Calculated properties

compound, symmetry, case, theory, remark, result
pristine Ru(0001), -, "band of the symmetric Ru-N stretch of NH bonded to three Ru (one mode per cell) at the reacting site after the step NH2* → NH* + H* (earlier: NH2 is adsorbed alone), supercell cross-section 1.0 nm²", PBEsol, such values missed their lab check in r2SCAN+rVV10; the product may have lower forms, harmonic wavenumber 574 cm^-1
reaction AlH3(N(CH3)3)* → AlH3* + N(CH3)3* on Al-terminated RuAl(100) precovered with 13.0 F per nm², -, cell cross-section 1.07 nm^2, harmonic transition-state theory on r²SCAN+rVV10//rev-vdW-DF2, "the same calculation in rev-vdW-DF2 missed its lab check on clean surfaces' barriers; the layer rearranges into a higher form than its reference, and a lower one may exist; an adsorbed state may be short-lived; the surface itself rearranges; only an estimate, as no saddle converged; may be too fast, as any rise to the separated fragments isn't counted", lg(k_fwd/s⁻¹) at 200 °C -1.1; lg(k_fwd/s⁻¹) at 300 °C 1.4; lg(k_fwd/s⁻¹) at 400 °C 3.1
gas-phase ligand exchange Al(CH3CH(CH3)O)(CH3)2 + SiCl(CH3)3 → Al(CH3CH(CH3)O)(CH3)Cl + Si(CH3)4, -, -, ωB97X-D3(BJ), -, "ΔS‡(298 K, 1 bar) relative to separated reactants on the singlet surface -206.9 J/(mol K); change in zero-point energy on going from the free reactants to the singlet transition state 7.0 kJ mol⁻¹"
clean In0.5Ga0.5As(110), -, "N atom (bonded to 3 H, and to Ga of the surface) of intact adsorbed NH3, at a coverage of 0.69/nm²", r²SCAN ΔSCF on r²SCAN+rVV10 geometries, not checked against measurements; the alloy is an ordered stand-in, nitrogen 1s core-electron binding energy shift (ΔCEBE) from N bonded to 3 H in gaseous NH3 -0.20 eV; initial-state contribution to the N 1s core-level shift relative to N bonded to 3 H in gas-phase NH3 2.78 eV; final-state contribution to the N 1s core-level shift relative to N bonded to 3 H in gas-phase NH3 -2.98 eV
RuTi, "Pm-3m, #221", "gold diffusion via vacancies, on the Ru sublattice, in a pair with one Ru vacancy", PBEsol on r²SCAN geometries, not checked against measurements; an upper bound; activation energies built on it missed their lab check, "Em (3D) 4.02 eV; peak energy of the highest impurity–vacancy exchange step, measured from the most strongly bound impurity–vacancy pair 3.93 eV"
"In-Ga-Zn oxide (amorphous, 2:3:1 metal atomic ratio)", -, "11 O atoms (those within 4 Å of the defect) at interstitial H (charge -1; as H on metal; nearest metals Ga at 1.7 Å, Zn at 1.8 Å, Ga at 2.7 Å, Ga at 3.1 Å and In at 3.2 Å)", r2SCAN, "not checked against measurements; a learned potential made the glass; usually not the lowest form at this charge; without the cell's charged background, about 0.2 eV higher per unit of positive charge", mean initial-state O 1s core-level shift (CLS) in binding energy vs. the same atoms without the defect -0.09 eV
bare 2×2 adatom–rest-atom reconstructed (111) face of Si, -, "surface Si atom (bonded to 4 Si, and to N of the adsorbate; 0.1 Å above the adsorbate-free surface's top heavy atom) beside intact adsorbed SiMe3(NMe2), at a coverage of 0.65/nm²", r²SCAN+rVV10, the real surface's full reconstruction is left out, shortest Si–Si bond length 2.43 Å; Si-Si bond length (max) 2.52 Å; Si–N bond length to the adsorbate 1.96 Å
C, Fd-3m, "C vacancy at the Frank partial of interstitial type, Burgers vector 1/3⟨111⟩, line along ⟨110⟩, fault plane (111), core structure: 5/7 ring, with every atom fourfold, one defect per 10.1 Å of line", HSE06 on r²SCAN geometries, the same calculation in r2SCAN missed its lab check in Si, "segregation energy to the dislocation with EF at VBM + 0.15 eV, sign chosen so that positive means attraction 6.35 eV; segregation energy to the dislocation with EF at VBM + 4.24 eV, sign chosen so that positive means attraction 5.70 eV"